Calculations on the Σ83 (119)[1-10] symmetric tilt grain boundary in fcc Ir with LAK + Landauer transport (remark: the same calculation in r2SCAN missed its lab check) yield a specific resistance (resistance × area) of 0.603 fΩ m², an average electron reflection coefficient of 54.6 % and a Landauer conductance per unit area of 0.9055 ×10¹⁵ S/m². Calculations on a Liᵢ center in cubic boron arsenide (each chemical potential set to the energy per atom of the pure element) with HSE (remark: a lower state may be missing; not checked against measurements) yield a defect formation energy with EF halfway between the VBM and CBM of 1.00 eV, a lowest-formation-energy charge state at midgap of 1 e and an E_form at the VBM (q = +1) of 0.09 eV. Calculations on a Ga atom (bonded to 4 O; 3.99 Å from the defect) at an O vacancy holding one H (charge -1; as H on metal; the missing O was bonded to 2 In and 1 Ga; nearest metals Ga at 1.6 Å, In at 1.9 Å, In at 2.3 Å, In at 3.2 Å and Zn at 3.3 Å) in amorphous In-Ga-Zn oxide (In:Ga:Zn = 1:2:1) with r²SCAN (remark: such values missed their lab check; a learned potential made the glass; metals trap two of the electrons, and in HSE06 such forms are almost never as stable as charge +1; the sign means little, as η is near 1) yield a ⁷¹Ga quadrupole coupling C_Q (eQV_zz/h) of -15.3 MHz and a quadrupole asymmetry parameter η of 0.97. Calculations on the breaking of the Si-O bond in a cluster model of SiO₂, Si(OH)₃-OSiH₃, on reaction with H₂F₃⁻ in the aqueous phase (associative attack at 1 molar etchant, with 3 more water molecules included explicitly) with r²SCAN-D4/SMD//B3LYP-D4 (remark: this method missed its lab check) yield a ΔGRC relative to isolated reactants (T = 25 °C) of -4.5 kJ/mol, a Gibbs free energy difference ΔG at 25 °C of transition state 1 (Si-F formation accompanied by H transfer) with respect to the sum of the isolated reactants of 45.1 kJ/mol, a G_rel of the 1st intermediate (adduct, T = 25 °C, referenced to separated reactants) of 14.1 kJ/mol, a free energy of the hydrogen-transfer transition state TS2 with respect to the isolated reactants at 25 °C of 20.2 kJ/mol, a free energy of intermediate 2 (an adduct) with respect to the isolated reactants at 25 °C of 18.2 kJ/mol and a TS3 free energy referenced to the free reactants (H transfer, 25 °C) of 28.2 kJ/mol. With r²SCAN, we obtain for a Re_Mg center in rock-salt magnesium oxide a shortest Re–O separation, defect charge 0 of 2.18 Å, a magnitude of the Re displacement from its lattice site for defect charge 0 of 0.00 Å, a shortest Re–O separation, defect charge -1 of 2.26 Å and a magnitude of the Re displacement from its lattice site for defect charge -1 of 0.00 Å. With GGA-PBEsol, we obtain for a rutile cell of 8 TiO₂ formula units with 2 Ti replaced with Al and 1 O atom removed (lowest-energy config. found, (110) film strained to match SnO₂, s.g. P1, ideal rutile axes a ≤ b, monodomain, 0 K, const. strain) (remark: the same calculation in r2SCAN+rVV10 missed its lab check; the cell is polar, so this may be a frozen ferroelectric's response; undoped rutile TiO2 comes out much too soft) a Tr(ε_static)/3 of 45.4, a total (electronic + ionic) out-of-plane dielectric constant of 57.3, a static dielectric tensor component εaa of 45.1, a b-axis static k value of 47.2 and a static dielectric tensor component εcc of 43.9. With r²SCAN+rVV10, we obtain for Be-doped, O-deficient tetragonal HfO₂ (P42/nmc) with Be on 3.12% of cation sites and compensating vacancies on 1.56% of O sites (in-plane cell vectors of the polar phase's (001) plane scaled by 0% biaxial strain, own orientation of lowest energy, one special quasi-random Hf₃₁BeO₆₃ cell) (remark: the tetragonal cell is distorted, and is tetragonal only on average) a mean Bader charge on Be atoms of 1.77 e, a mean Bader charge on Hf atoms of 2.73 e and a mean Bader charge on O atoms of -1.37 e. Calculations on one added water molecule (whole or as two hydroxyls) in amorphous In-Zn oxide (In:Zn = 1:3) (at a site beside a void where it rests at charge 0 as two hydroxyls, with O bonded to Zn at 2.05 Å, Zn at 2.10 Å, In at 2.15 Å, and O bonded to Zn at 2.04 Å, Zn at 2.08 Å, Zn at 2.10 Å, Fermi level at the conduction band minimum, against water vapour) with r²SCAN (remark: a learned potential made the glass; not checked against measurements, and a related check on crystals missed; without dispersion; one site in one model) yield a formation energy of the defect in the 0 charge state of -0.84 eV. Calculations on an O atom (bonded to 3 In and 1 Zn at 1.94 to 2.28 Å) in amorphous indium gallium zinc oxide with an atomic ratio of In:Ga:Zn = 4:2:3 (melt-quench model no. 3, without defects) with r²SCAN (remark: such values missed their lab check; a learned potential made the glass) yield an oxygen-17 quadrupolar coupling C_Q of -1.31 MHz and a quadrupole asymmetry parameter η of 0.75. With a collision-limit estimate on ωB97M-V//PBE0-D3(BJ), we obtain for the gas-phase reaction GaF3(thf) → GaF3 + THF (thf: tetrahydrofuran) (remark: not checked against measurements) a log10 of an upper bound on the high-pressure rate constant in s⁻¹ at 200 °C of 2.6, a log10 of an upper bound on the high-pressure rate constant in s⁻¹ at 300 °C of 5.2 and a log10 of an upper bound on the high-pressure rate constant in s⁻¹ at 400 °C of 7.0. Calculations on GaAs:Te (F-43m, N_Te = 6.9×10²⁰ cm⁻³, 3.12% of As sites) (periodically doped with neutral impurities, r2SCAN cell parameters from before doping, excluding SOC) with r²SCAN (remark: the same calculation in HSE06 missed its lab check) yield a computed change in the gap between the host-like VBM and CBM on doping of 0.029 eV. With LDA on r²SCAN+rVV10 geometries, we obtain for a zero-bias MIM junction of FE HfO₂(001) (Pca2_1) with Re(0001) on both sides (thickness 8 cation layers, hcp-Re strained to the film's in-plane lattice, single domain, abrupt interfaces, cubic fluorite as the polarization reference) (remark: the same calculation in r2SCAN+rVV10 missed its lab check; the electrode is strained by up to 5.3%; includes any change in the interface's bonding) a change in the interfacial barrier EC − EF on ferroelectric switching (P away from minus toward the electrode) of -0.95 eV.